formula & theory & remark & electron Schottky barrier [eV] \\
\hline
film of Ti(0001) on rhombohedral trifluoride-type AlF3(10−10) & r2SCAN+rVV10 with HSE06 band edges & the interface didn't stay intact & 2.83 \\